Calculations on orthorhombic CdBeSSe (Pmn21) with HSE yield a calculated VBM–CBM gap of 3.0 eV.
Calculations on K2NiF4-type Ca2SiO4 (I4/mmm) with vdW-DF3-opt1 yield a calculated VBM–CBM gap of 4.3 eV.
Calculations on orthorhombic Mg2TaN3 (Cmc21) with evGW@r2SCAN yield a calculated VBM–CBM gap of 4.9 eV.
Calculations on tetragonal KLiCdS2 (I-4m2) with r²SCAN yield a calculated VBM–CBM gap of 2.5 eV.
With HSEsol, we obtain for monoclinic barium titanium sulfide (BaTiS3) (C2/m) (lattice fixed to that of BaHfS3) a calculated VBM–CBM gap of 0.8 eV. Experimentally, unstrained BaTiS3 (hexagonal, P63cm) has a band gap of 0.3 eV (approximate value).
With HSE, we obtain for monoclinic Be2Si2As3P (C2) a calculated VBM–CBM gap of 1.6 eV.
Calculations on rhombohedral cesium hexafluoroaurate (CsAuF6) (R-3m) with CAM-B3LYP yield a calculated VBM–CBM gap of 8.1 eV.
Calculations on GeSi9C2 (Pmm2) with rev-vdW-DF2 yield a calculated VBM–CBM gap of 0.0 eV.
With HSE, we obtain for tetragonal CuZn2BS4 (I-4) a calculated VBM–CBM gap of 3.1 eV.
With HSE, we obtain for Sn2Ge5Pb (R3m) a calculated VBM–CBM gap of 0.0 eV.
With HSEsol, we obtain for rhombohedral CuCNSe (R3m) a calculated VBM–CBM gap of 3.0 eV.
With HSE12s, we obtain for RbBr (P63/mmc) a calculated VBM–CBM gap of 5.2 eV. Experimentally, RbBr (Fm-3m) has a band gap of 7.7 eV (single crystal).
Calculations on orthorhombic Y2Ag2Te (Amm2) with r2SCAN-L yield a calculated VBM–CBM gap of 0.0 eV.
With SCAN, we obtain for tetragonal CaLa2Mg (P4mm) a calculated VBM–CBM gap of 0.0 eV.
Calculations on rhombohedral ordered Sn0.125Si0.375Ge0.5 (R3m) with r²SCAN yield a calculated VBM–CBM gap of 0.2 eV.
Calculations on HfMoNiSi2 (I-4m2) with HSE12 yield a calculated VBM–CBM gap of 0.0 eV.